| crystal | space group | case | functional | remark | result |
|---|---|---|---|---|---|
| InAlPSb | Pmm2 | +2% biaxial strain in the (001) plane, other dimensions held | PET-OMat-S (machine-learned potential) | - | lowest optical phonon at the zone centre (negative if imaginary) 68.98 cm⁻¹ |
| ZrPtSb$_2$Cl$_2$ | P2/m | constrained to the ZrPtAs$_2$Cl$_2$ lattice | optB88-vdW | doubtful | density of states within about 0.2 eV of the Fermi level 0.271 states/eV per atom |
| MnFe$_2$Pt$_4$Co$_5$ | Pmmm | - | DFT-LDA | - | net magnetic moment 1.33 μB per atom |
| CrGaS$_2$Br$_2$ | - | sheet | PBEsol+U | doubtful | electron affinity 5.75 eV |
| BaSrRu$_2$O$_6$ | Amm2 | under biaxial strain of -1.5% in the (100) plane | DFT (PBE) | - | lattice constant a 7.610 Å; lattice constant b 3.233 Å; lattice constant c 10.35 Å; density 6.827 g/cm³; mean distance to the nearest neighbour 2.126 Å; shortest distance from O to its first shell of neighbours 1.961 Å |
| Na$_3$VAs$_2$Cl$_2$ | Fmm2 | - | DFT (PBE) | - | volume 29.6 Å³ per atom |
| Ga$_5$AlN$_6$ | Cm | - | DFT (PBE) | - | hole mass (harmonic mean over directions) 0.447 m_e; shear modulus (Hill average) 106.5 GPa; Young's modulus (Hill average) 265.9 GPa; Poisson's ratio (Hill average) 0.248; Vickers hardness (empirical estimate) 16.08 GPa |
| Ca$_2$AuAs | Fm-3m | under biaxial strain of +3% in the (110) plane | DFT (PBE) | - | calculated band gap 0.00 eV |